Computed values

C$_{5}$H$_{6}$S$_{4}$ [C2/c, monoclinic] by r²SCAN+rVV10 → minimum C–H interatomic distance 1.08 Å, shortest C–C distance 1.38 Å, minimum C–S interatomic distance 1.68 Å
TiNbSn4 [I4/mcm] by r²SCAN → minimum Ti–Nb interatomic distance 2.83 Å, minimum Nb–Sn interatomic distance 2.93 Å
Mg3Pd3Sn [Cmmm] by r²SCAN → minimum Mg–Pd interatomic distance 2.73 Å, minimum Pd–Sn interatomic distance 2.76 Å
C10H12Br2O4 [P21/c] by r²SCAN+rVV10 → minimum C–H interatomic distance 1.08 Å, minimum C–O interatomic distance 1.22 Å, minimum C–Br interatomic distance 1.97 Å
ordered Ga$_{0.125}$Al$_{0.875}$ [Fm$\bar{3}$m, cubic] by r²SCAN → shortest Al–Al distance 2.83 Å, minimum Ga–Al interatomic distance 2.83 Å
Sc$_{2}$Pt$_{4}$ZnSi$_{3}$ (scandium platinum zinc silicide) [P$\bar{4}$m2, tetragonal] by r²SCAN → minimum Pt–Si interatomic distance 2.28 Å, minimum Pt–Zn interatomic distance 2.49 Å, minimum Sc–Pt interatomic distance 3.01 Å
Mn4Au2CN [P-3m1] by r²SCAN → minimum Mn–C interatomic distance 2.04 Å, minimum Mn–N interatomic distance 2.06 Å, minimum Mn–Au interatomic distance 2.79 Å
IrPdPt intermetallic [P3m1, trigonal] by r²SCAN → minimum Ir–Pd interatomic distance 2.72 Å, minimum Ir–Pt interatomic distance 2.74 Å
CuZn$_{11}$Mo$_{12}$O$_{48}$ (copper zinc molybdenum oxide) [P1, triclinic] by r²SCAN → minimum Mo–O interatomic distance 1.72 Å, minimum Cu–O interatomic distance 1.89 Å, minimum Zn–O interatomic distance 1.93 Å
Y$_{2}$Zn$_{3}$Ge (yttrium zinc germanide) [Fmmm, orthorhombic] by r²SCAN → shortest Zn–Zn distance 2.46 Å, minimum Zn–Ge interatomic distance 2.51 Å, minimum Y–Zn interatomic distance 3.08 Å, minimum Y–Ge interatomic distance 3.10 Å
Sr$_{2}$CoCuN (strontium cobalt copper nitride) [P4/mmm, tetragonal] by r²SCAN → minimum Co–N interatomic distance 1.78 Å, minimum Sr–N interatomic distance 2.68 Å, minimum Sr–Cu interatomic distance 3.21 Å
C$_{14}$H$_{14}$FeO$_{7}$ [P2$_{1}$, monoclinic] by r²SCAN+rVV10 → minimum H–C interatomic distance 1.08 Å, minimum C–O interatomic distance 1.15 Å, shortest C–C distance 1.41 Å, minimum Fe–C interatomic distance 1.76 Å